DFT results

Within r2SCAN on HSE06 geometries, B on C's site in 3C-SiC [F-43m] (3C polytype, charge 0, spin 1/2, about C1 symmetry, nucleus: C with 4 Si at 1.89 to 1.91 Å, 3.04 Å from the atom with the most spin) (remark: in a test radical the isotropic part was over 25% off the all-electron value) is found to have a ¹³C isotropic hyperfine parameter a_iso of 17.2 MHz and an anisotropic ¹³C HFC A_aniso (A∥ = A_iso + 2A_aniso) of 7.08 MHz.